Simulation summary

AgAu5Sb (P4/mmm) by r²SCAN → volume 19.7 Å³ per atom